* monoclinic ZrTiSe₄ (zirconium titanium selenide) (P2/m, #10), Zn-for-Ti substitution, 1 in 4: DFT-LDA density of states within about 0.4 eV of the Fermi energy 0.358 states/eV per atom
* Ba8Te2SeSI4 (Immm): r2SCAN meta-GGA mean Se–neighbor distance (6 nearest neighbors) 3.341 Å
* orthorhombic intermetallic Ti₃Ga₅ (Pmmm, #47): r2SCAN meta-GGA density of states within about 0.4 eV of the Fermi energy 0.476 states/eV per atom
* orthorhombic intermetallic MnFe₄Pt₃Ni₄ (Pmmm, #47), neutral Ni vacancy defect (next to 6 Fe, 2 Ni and 4 Pt), 48-atom cell, from the pure elements: r2SCAN meta-GGA defect formation enthalpy ΔH_f 1.72 eV
* Ag2SnSiTe4 (Fmm2), Al substituting for Sn, 1 in 4: HSE06 hybrid DFT calculated largest eigenvalue gap in the neighborhood of the Fermi level 0.301 eV, calculated HOMO-LUMO gap 0.000 eV
* trigonal intermetallic PdNi₂Ag₃In₉ (P3m1, #156), neutral In vacancy defect (next to 3 Ag, 6 In, 1 Ni and 1 Pd), 45-atom cell, from the pure elements: r2SCAN meta-GGA defect formation enthalpy ΔH_f 1.02 eV
* IrZnGa4 (I4/mcm), neutral Ga-on-Ir antisite, 24-atom cell: r²SCAN+SOC density of states within about 0.4 eV of the Fermi energy 0.355 states/eV per atom
* hexagonal Ba₅Al₅P (barium aluminum phosphide) (P6̄m2, #187), neutral P on the Al site (6-fold site), 44-atom cell, from the pure elements: r2SCAN meta-GGA defect formation enthalpy ΔH_f -0.39 eV
* monoclinic intermetallic Fe₃Co₄Ni₅ (P2/m, #10), Pt-for-Ni substitution (site 1 of 3), 1 in 10: DFT-LDA (remark: doubtful: it includes the strain energy of another functional's geometry) substitutional energy -0.03 eV
* orthorhombic Ti₂VSi₃ (titanium vanadium silicide) (Amm2, #38), (010) surface, 9.3 Å film: PET-MAD-S 1.6 (machine-learned potential) surface formation energy 2.34 J/m2
* Sc2S2Se (Immm), Ti substituting for Sc, 1 in 18: r2SCAN meta-GGA net spin magnetic moment per cell 1 μ_B, maximum spin magnetic moment on a single atom 0.806 μ_B
* GaS2 (P-1), sheet, 3 layers: rVV10 cleavage energy E_cl 0.36 J/m2